Simulation summary

rhombohedral Fe6Co3Sn7 (R-3m); DFT (PBE); volume: 16.6 Å³ per atom
corderoite (Hg3S2Cl2); HSE06+D3; calculated band gap: 3.11 eV; vs measured: band gap 2.56 eV (indirect)